DFT results

According to r2SCAN meta-GGA, triclinic MgMoO<sub>4</sub>·H<sub>2</sub>O (P-1) has an elastic stiffness C24 of 0.0 GPa, an elastic stiffness C25 of 0.8 GPa, an elastic stiffness C26 of 17.2 GPa, an elastic stiffness C34 of -8.6 GPa, an elastic stiffness C35 of -11.8 GPa and an elastic stiffness C36 of 5.1 GPa.
According to r2SCAN meta-GGA, monoclinic Cu<sub>2</sub>Au<sub>2</sub>Zn (C2/m) has an elastic stiffness C46 of -11.0 GPa.
According to r2SCAN+rVV10, orthorhombic SrCa<sub>2</sub>Te<sub>3</sub> (Immm) has an elastic stiffness C44 of 18.6 GPa, an elastic stiffness C55 of 39.9 GPa and an elastic stiffness C66 of 18.8 GPa.
According to r2SCAN+rVV10, triclinic AgP<sub>15</sub> (P-1) has an elastic stiffness C24 of 10.7 GPa, an elastic stiffness C25 of -4.1 GPa, an elastic stiffness C26 of 43.3 GPa, an elastic stiffness C34 of -1.2 GPa, an elastic stiffness C35 of -1.4 GPa and an elastic stiffness C36 of 3.7 GPa.
According to r2SCAN meta-GGA, tetragonal YCoPdSi<sub>2</sub> (I-4m2) has an elastic stiffness C11 of 232 GPa, an elastic stiffness C12 of 71.5 GPa, an elastic stiffness C13 of 97.3 GPa, an elastic stiffness C33 of 243 GPa, an elastic stiffness C44 of 91.8 GPa and an elastic stiffness C66 of 79.9 GPa.
According to r2SCAN meta-GGA, Sc3Mg2Pd2 (C2/m) has an elastic stiffness C11 of 99.0 GPa, an elastic stiffness C12 of 56.4 GPa, an elastic stiffness C13 of 53.1 GPa, an elastic stiffness C22 of 89.6 GPa, an elastic stiffness C23 of 44.6 GPa and an elastic stiffness C33 of 111 GPa.
At the r2SCAN meta-GGA level, orthorhombic NdNi₂In (Pmma, no. 51) shows an elastic stiffness C11 of 161 GPa, an elastic stiffness C12 of 67.8 GPa, an elastic stiffness C13 of 37.9 GPa, an elastic stiffness C22 of 156 GPa, an elastic stiffness C23 of 72.3 GPa and an elastic stiffness C33 of 149 GPa.
According to r2SCAN meta-GGA, tetragonal La<sub>2</sub>Rh<sub>5</sub>As<sub>2</sub> (P4/mmm) has an elastic stiffness C11 of 204 GPa, an elastic stiffness C12 of 76.3 GPa, an elastic stiffness C13 of 93.1 GPa, an elastic stiffness C33 of 176 GPa, an elastic stiffness C44 of 60.0 GPa and an elastic stiffness C66 of 38.8 GPa.
At the r2SCAN+rVV10 level, C5H6N3Br (P-1) shows an elastic stiffness C24 of -2.7 GPa, an elastic stiffness C25 of 1.3 GPa, an elastic stiffness C26 of -6.5 GPa, an elastic stiffness C34 of -4.2 GPa, an elastic stiffness C35 of -5.1 GPa and an elastic stiffness C36 of 1.5 GPa.
According to r2SCAN meta-GGA, SrCaSn6 (P4/mmm) has an elastic stiffness C11 of 77.0 GPa, an elastic stiffness C12 of 32.1 GPa, an elastic stiffness C13 of 32.5 GPa, an elastic stiffness C33 of 77.1 GPa, an elastic stiffness C44 of 28.9 GPa and an elastic stiffness C66 of 29.2 GPa.
According to r2SCAN+rVV10, triclinic ZnInAlTe<sub>2</sub>Se<sub>2</sub> (P1) has an elastic stiffness C11 of 53.9 GPa, an elastic stiffness C12 of 34.0 GPa, an elastic stiffness C13 of 28.6 GPa, an elastic stiffness C22 of 58.0 GPa, an elastic stiffness C23 of 28.1 GPa and an elastic stiffness C33 of 56.8 GPa.
At the r2SCAN meta-GGA level, hexagonal ScZr<sub>6</sub>In (P-6m2) shows an elastic stiffness C11 of 150 GPa, an elastic stiffness C12 of 59.3 GPa, an elastic stiffness C13 of 57.2 GPa, an elastic stiffness C33 of 168 GPa and an elastic stiffness C44 of 39.3 GPa.